Computed values

1. wurtzite GaN [P63mc], B on N's site: DFT (r2SCAN) distance from the B atom to its nearest neighbour, N (charge +4) 1.50 Å, displacement of the B atom from the lattice site (charge +4) 3.06 Å, distance from the B atom to its nearest neighbour, Ga (charge -2) 1.93 Å, displacement of the B atom from the lattice site (charge -2) 0.01 Å
2. Al3YN4 [Cm], B atom occupying an Al lattice site (BAl), ordered alloy, Wyckoff position 2a, coordinated by 4 N at an average distance of 1.92 Å: DD-RSH-CAM (remark: this charge state isn't settled) distance from the B atom to its nearest neighbour, N (charge 0) 1.46 Å, displacement of the B atom from the lattice site (charge 0) 0.75 Å, distance from the B atom to its nearest neighbour, N (charge -1) 1.46 Å, displacement of the B atom from the lattice site (charge -1) 0.89 Å
3. Al7GaN8 [Cm], B atom occupying an Al lattice site (BAl), atomically ordered alloy, substitution at the 4b Wyckoff site, 4 neighbouring N atoms, average site–N distance 1.89 Å: DFT (r2SCAN) distance from the B atom to its nearest neighbour, N (charge +1) 1.61 Å, displacement of the B atom from the lattice site (charge +1) 0.09 Å
4. alpha-Si3N4 [P31c], interstitial B: DFT (r2SCAN) distance from the B atom to its nearest neighbour, N (charge +3) 1.53 Å, distance from the B atom to its nearest neighbour, N (charge +2) 1.61 Å, distance from the B atom to its nearest neighbour, N (charge -1) 1.48 Å, distance from the B atom to its nearest neighbour, N (charge -2) 1.46 Å, distance from the B atom to its nearest neighbour, N (charge -3) 1.55 Å